Computed values

cubic SrZrO3(100)/TiO2(100) [P42/mnm] by r2SCAN+rVV10 -> interface separation energy 1.46 J m-2, closest atomic contact across the interface 1.84 Å, interface dipole Δ -2.80 eV
C54-TiSi2(311) contact on Si(111) with Bi_Si at the interface, 1.3 × 10¹⁴ atoms per square centimeter by hybrid DFT (HSE06) (remark: the contact is strongly strained; an idealized interface; the same calculation in r2SCAN failed its lab check) -> relative energy when substituting for Si in the bulk-like region of Si (main interface site = 0) 1.11 eV, substitutional impurity energy in the third atomic plane of silicon, referenced to the principal interface site 0.19 eV, solute energy relative to the main interface site (Si site, second atomic layer on the Si side) 0.00 eV, site energy of the impurity at a bulk Si lattice site in C54-phase TiSi2 with respect to the main interface site 1.15 eV
NdSe2(100)/tetragonal BaTiO3(100) by r2SCAN+rVV10 -> interface separation energy 0.79 J m-2, closest atomic contact across the interface 2.76 Å, interface dipole Δ -0.81 eV
Pm-3n Nb3Te(100) on Fdd2 Sr3P4(010) by r2SCAN+rVV10 (remark: this method failed a lab check: work of separation) -> interface separation energy 2.11 J m-2
Ni3B in contact with β-Ga2O3(100) by DFT (r2SCAN) -> interfacial energy γ 2.42 J m-2
hexagonal BN(0001)/1L GaSe by r2SCAN+rVV10 (remark: this method missed its lab check) -> film-normal component of the film material's bulk static dielectric tensor 3.34, optical dielectric constant of the film's bulk crystal along the film normal 2.77
amorphous Nb0.8Ta0.2O2.5 on GaN by r2SCAN with hybrid band edges (remark: a learned potential made the glass; this method failed a lab check: barrier for electrons) -> conduction-band offset ΔEc (Nb0.8Ta0.2O2.5 relative to GaN) 0.797 eV
TaO2(100)/IrF3(0001) by r2SCAN+rVV10 -> closest atomic contact across the interface 2.02 Å, interface dipole Δ -1.81 eV